pyrite-type ZnO2, (110)-plane biaxial strain: +1% by DFT (r2SCAN) -> density 5.528 g/cm³, mean distance to the nearest neighbour 1.688 Å, shortest distance from O to its first shell of neighbours 1.484 Å, longest distance from O to its first shell of neighbours 1.484 Å, strain normal to the (110) plane -0.859 %; vs lab value: unstrained ZnO2 (cubic, Pa-3): density = 5.6 g/cm³ (X-ray density, Z = 4)
NaH2I [Pmmn] by DFT (r2SCAN) -> mean electron mass 0.41 m_e
AuRh3 [P-6m2] by rSCAN -> density of states within about 0.2 eV of the Fermi level 1.641 states/eV per atom, mean Fermi velocity 2.950 10⁵ m/s
ScAgTe2 [P3m1] by TPSSh -> computed smallest direct gap 1.633 eV
Mg3Cd4S5Se2 [R3m] by DFT (r2SCAN) -> density 3.953 g/cm³, mean distance to the nearest neighbour 2.512 Å, lattice constant a 4.154 Å, lattice constant c 70.89 Å, mean distance from the Cd site to its 4 nearest neighbours 2.553 Å
ordered In0.25Ga0.25Al0.5Sb0.5As0.5 [Cm] by OFR2 (remark: doubtful: it includes the strain energy of another functional's geometry) -> energy of formation -0.06 eV/atom
ordered Ga0.5Al0.5N [P-4m2] by PET-MAD-S 1.6+D3(BJ) (machine-learned potential) -> volume 10.8 Å³/atom
FeRuRh10 [C2/m] by PBEsol+SOC (remark: not the ground state) -> net moment 0.27 μB/atom
TiRh2Al3 [P4/mmm], +1.5% biaxial strain in the (001) plane by PET-OMat-S (machine-learned potential) -> volume 14.7 Å³/atom
RbLi2Sb [R-3m] by DFT-PBEsol -> lattice constant a 4.753 Å, lattice constant c 17.93 Å, density 3.141 g/cm³, mean distance to the nearest neighbour 2.910 Å
SrLaAu2P2 [P-3m1], on the lattice of SrLaPt2P2 by WC -> density of states within about 0.2 eV of the Fermi level 0.364 states/eV per atom
KRb3SeSO6 [P3m1] by DFT (r2SCAN) -> volume 20.1 Å³/atom
CaZr2Ru2 [I4/mmm] by DFT-PBEsol -> density of states within about 0.2 eV of the Fermi level 0.649 states/eV per atom, shear modulus (Hill average) 20.69 GPa, Young's modulus (Hill average) 58.43 GPa, elastic constant C11 135.5 GPa, elastic constant C12 104.1 GPa, elastic constant C13 87.30 GPa
ordered Al0.25Ga0.75As0.25Sb0.75 [Pmm2] by hybrid DFT (HSE06) -> lowest optical phonon at the zone centre (negative if imaginary) 57.94 cm⁻¹
SrCaAuP [F-43m] by DFT (LDA) -> hole mass (harmonic mean over directions) 0.117 m_e
Co2C [Pnnm], (001)-plane biaxial strain: -0.75% by MS-B86bl -> computed band gap 0.00 eV